First-principles data

With r2SCAN, we obtain for the Σ99(557)[11̄0] symmetric tilt CSL boundary in face-centred cubic Au (remark: not checked against measurements; a lower structure may exist; may depend on the cell's size) a work of separation relative to the crystal's relaxed free surfaces of 1.58 J/m^2. Calculations on the Σ53 (720)[001] symmetric tilt grain boundary in diamond-cubic Si with r2SCAN (remark: not checked against measurements) yield a work of separation relative to the crystal's relaxed free surfaces of 2.59 J/m^2 and a work of separation of the perfect crystal along the grain boundary planes of 3.21 J/m^2. Calculations on the Σ = 17 symmetrical [001] tilt boundary on the (410) plane in f.c.c. aluminum with r2SCAN (remark: not checked against measurements) yield a work of separation relative to the crystal's relaxed free surfaces of 1.64 J/m^2 and a work of separation of the perfect crystal along the grain boundary planes of 2.31 J/m^2. With r2SCAN, we obtain for the Σ33 (225)[1-10] symmetric tilt grain boundary in bcc Ta (remark: not checked against measurements; may depend on the cell's size) a work of separation relative to the crystal's relaxed free surfaces of 4.82 J/m^2. With r2SCAN, we obtain for the boundary of a (415̄1) twin in WC (structure type WC) (remark: not checked against measurements) a work of separation relative to the crystal's relaxed free surfaces of 4.45 J/m^2 and a work of separation of the perfect crystal along the grain boundary planes of 8.34 J/m^2. Calculations on the Σ3 (11-1)/(-1-15)[1-10] asymmetric tilt grain boundary in diamond-cubic C with r2SCAN (remark: not checked against measurements; a lower structure may exist; the boundary was relaxed in a higher electronic state) yield a work of separation relative to the crystal's relaxed free surfaces of 8.85 J/m^2. Calculations on the Σ25(430)[001] symmetric tilt GB in fcc Ag with r2SCAN (remark: not checked against measurements; may depend on the cell's size) yield a work of separation relative to the crystal's relaxed free surfaces of 1.82 J/m^2. With r2SCAN, we obtain for the (505̄2) twin grain boundary in WC-structure TaN (remark: not checked against measurements; a lower structure may exist) a work of separation relative to the crystal's relaxed free surfaces of 3.39 J/m^2.